Calculated properties

transfer of one hydrogen atom from NH₃* to the surface, leaving NH₂*, on Ru(101̄5) initially covered with 1.8 EtCp groups/nm², A = 1.69 nm²; harmonic transition-state theory on optB88-vdW//rev-vdW-DF2 (remark: the same calculation in rev-vdW-DF2 missed its lab check on clean surfaces' barriers; any barrier to entering the layer is left out); log10 of the reaction probability per collision from the gas (300 °C, if the layer doesn't block it): -1.4
H abstraction from HCOOH* forming HCOO* and H* on Mo(110) functionalized with 2.3 acac per nm², 1.75 nm² cell, acac: acetylacetonate; harmonic transition-state theory on rev-vdW-DF2 (remark: this method missed its lab check on clean surfaces' barriers; the layer has a lower arrangement that the search missed; any barrier to entering the layer is left out); log10 of the reaction probability per collision from the gas (300 °C, if the layer doesn't block it): 0.0
reaction Rh(CH2CHCHCH2)(Cp)* → Rh(cyclo[CCHCHCHCH])(CH2CHCHCH2)* + H* on Rh(111) precovered with 1.9 (Cp) per nm², A = 1.57 nm²; harmonic transition-state theory on optB88-vdW//rev-vdW-DF2 (remark: the same calculation in rev-vdW-DF2 missed its lab check on clean surfaces' barriers; may be too fast, as any rise to the separated fragments isn't counted); log10 of the reaction probability per collision from the gas (300 °C, if the layer doesn't block it): 0.0
elementary step SiH(CH₃)₃* → SiH(CH₃)₂* + CH₃* on Ir(111) in the presence of 7.8 preadsorbed CH₃ per nm², A = 1.03 nm²; harmonic transition-state theory on RPBE//rev-vdW-DF2 (remark: only an estimate, as no saddle converged; may be too fast, as any rise to the separated fragments isn't counted); log10 of the reaction probability per collision from the gas (300 °C, if the layer doesn't block it): -38.5